Within HSE06, the (10-10) surface of HfCu2Al (P63/mmc) (7.2 Å film) is found to have a calculated bandgap of 0.00 eV.

Within HSE06, IrGe2 (Fm-3m) is found to have a calculated bandgap of 0.00 eV.